formula & symmetry & functional & avg. 1NN shell distance (Sc site) [Å] \\
\hline
KNbO6Sc2 & C2/m, no. 12 & r²SCAN & 2.270 \\